Calculated properties

compound & system & method & result \\
\hline
w-boron nitride & - & DFT-LDA & directional harmonic mean hole mass ⟨1/m$_{h}$*⟩⁻¹ 0.700 m₀ \\
rock-salt scandium monoarsenide & +2% biaxial strain in the (001) plane & DFT (PBEsol) & mass density 4.860 g/cc; average nearest-neighbor distance 2.690 angstrom; minimum distance from As to its nearest neighbors 2.690 angstrom; longest As bond length in the first coordination shell 2.759 angstrom; out-of-plane strain ε$_{⊥}$ for the (001) orientation -0.581 % \\